PBEsol ΔSCF on r²SCAN+rVV10 geometries run on clean (001) face of TiSi2 in the C54 structure, C atom (bonded to 2 H, and to 2 Si and Ti of the surface) of intact adsorbed CH2, at a coverage of 0.64/nm² (remark: not checked against measurements; the thin slab distorts; the surface is metastable, as it has a lower form) finished: core-level C 1s binding-energy shift (relative to C bonded to 4 H in gaseous CH4, after adding the adsorbate-free surface's work function) = -2.52 eV
PBEsol ΔSCF on r²SCAN+rVV10 geometries run on pristine RuAl(110), C atom (bonded to H and 2 C, and to Ru of the surface; one of 4 alike) of intact adsorbed CpH, at a coverage of 1.00/nm² (remark: not checked against measurements) finished: core-level C 1s binding-energy shift (relative to C bonded to H and 2 C in gaseous CpH, a mean over 4 such atoms, after adding the adsorbate-free surface's work function) = -1.62 eV
HSE06 ΔSCF on r²SCAN+rVV10 geometries run on hydroxylated m-HfO2(001) slab with 7.6 bridge-bonded OH per nm² of surface, C atom (in C3H8HfN; bonded to 3 H and C) of the adsorbed product of the step O-H* + (O)2Hf(NEtMe)2* → (O)3Hf(NEtMe)* + HNEtMe (earlier: Hf(NEtMe)4 binds at O-H and loses NEtMe as HNEtMe, then the grafted group loses NEtMe as HNEtMe to another O-H), at a coverage of 0.95/nm² (remark: not checked against measurements; the product may have lower forms) finished: core-level C 1s binding-energy shift (relative to C bonded to 3 H and C in gaseous Hf(NEtMe)4) = -0.05 eV
r²SCAN ΔSCF on r²SCAN+rVV10 geometries run on pristine Ir(111), C atom (bonded to H and 2 C, and to Ir of the surface; C-C 1.44 to 1.48 Å, C-surface Ir 2.23 Å) of intact adsorbed RuCp2, at a coverage of 0.98/nm² (remark: not checked against measurements; partly dissociated, with a bond stretched by over 18%; at best metastable, as a reacted form is lower) finished: core-level C 1s binding-energy shift (relative to C bonded to H, 2 C and Ru in gaseous RuCp2, after adding the adsorbate-free surface's work function) = -0.34 eV, initial-state part of the C 1s shift (relative to C bonded to H, 2 C and Ru in gaseous RuCp2, after adding the adsorbate-free surface's work function) = 2.26 eV, final-state (screening) part of the C 1s shift (relative to C bonded to H, 2 C and Ru in gaseous RuCp2, after adding the adsorbate-free surface's work function) = -2.60 eV
PBEsol ΔSCF on r²SCAN+rVV10 geometries run on (2×2)-O/Ru(0001) (0.25 ML, hcp hollow), C atom (in C6H8Ru; bonded to H, 2 C and Ru; one of 4 alike) of reacted (benzene)(1,3-cyclohexadiene)ruthenium (split into C6H8Ru (on O and Ru) and C6H6 (with no bond to the surface)), at a coverage of 0.99/nm² (remark: not checked against measurements; other products may be lower) finished: core-level C 1s binding-energy shift (relative to C bonded to H, 2 C and Ru in gaseous Ru(C6H6)(chd), a mean over 4 such atoms, after adding the adsorbate-free surface's work function) = -0.19 eV
HSE06 ΔSCF on r²SCAN+rVV10 geometries run on bare, unpassivated (101) surface of the anatase polymorph of TiO2, C atom (bonded to 3 H and C) of intact adsorbed acetic acid, at a coverage of 0.86/nm² (remark: not checked against measurements) finished: core-level C 1s binding-energy shift (relative to C bonded to 3 H and C in gaseous AcOH) = -0.37 eV
r²SCAN ΔSCF on r²SCAN+rVV10 geometries run on GaN(0001), with OH on three in four of the top Ga atoms and H2O on the rest, C atom (in C5H16NSi, which has no bond to the surface; bonded to 3 H and Si; C-Si 1.85 Å; one of 2 alike) of reacted SiMe3(NMe2) (turned into C5H16NSi (with H from the slab, with no bond to the surface)), coverage 0.95 per nm² (remark: not checked against measurements; the slab has an unscreened polarization field; the surface is metastable, as it has a lower form; other products may be lower) finished: core-level C 1s binding-energy shift (relative to C bonded to 3 H and Si in gaseous SiMe3(NMe2)) = 0.32 eV, initial-state part of the C 1s shift (relative to C bonded to 3 H and Si in gaseous SiMe3(NMe2)) = 1.32 eV, final-state (screening) part of the C 1s shift (relative to C bonded to 3 H and Si in gaseous SiMe3(NMe2)) = -1.00 eV
all-electron r²SCAN ΔSCF on r²SCAN+rVV10 geometries run on gaseous 2-butyne, C atom (bonded to 3 H and C; one of 2 alike), molecule in isolation finished: core-level C 1s binding-energy shift (relative to C bonded to 4 H in gaseous CH4) = 0.58 eV
PBEsol ΔSCF on r²SCAN+rVV10 geometries run on bare AlN(10-10), C atom (in C2H6N; bonded to 3 H and N; one of 2 alike) of reacted Ta(NMe2)5 (split into C8H24N4Ta (on Al and N) and C2H6N (on Al)), coverage 0.59 per nm² (remark: not checked against measurements; other products may be lower) finished: core-level C 1s binding-energy shift (relative to C bonded to 3 H and N in gaseous Ta(NMe2)5) = -0.54 eV
PBEsol ΔSCF on r²SCAN+rVV10 geometries run on hydroxylated α-cristobalite SiO2(101) (single silanols, 4.9 OH/nm²), C atom (in C3H9O3Si; bonded to 3 H and O; one of 3 alike) of the adsorbed product of the step O-H* + SiPh(OMe)3 → O-Si(OMe)3* + C6H6, at a coverage of 0.61/nm² (remark: not checked against measurements; the product may have lower forms) finished: core-level C 1s binding-energy shift (relative to C bonded to 3 H and O in gaseous SiPh(OMe)3) = 0.24 eV
all-electron r²SCAN ΔSCF on r²SCAN+rVV10 geometries run on gaseous 2,3-dimethyl-1,3-butadiene (dmbd), C atom (bonded to 2 H and C; one of 2 alike), molecule in isolation finished: core-level C 1s binding-energy shift (relative to C bonded to 4 H in gaseous CH4) = -1.20 eV
RPBE ΔSCF on r²SCAN+rVV10 geometries run on NiSi(010) (clean surface, Pnma indexing, b = shortest axis), C atom (bonded to 3 H and N) of intact adsorbed MeNH2, at a coverage of 0.89/nm² (remark: not checked against measurements; the thin slab distorts; the surface is metastable, as it has a lower form) finished: core-level C 1s binding-energy shift (relative to C bonded to 3 H and N in gaseous MeNH2, after adding the adsorbate-free surface's work function) = -0.33 eV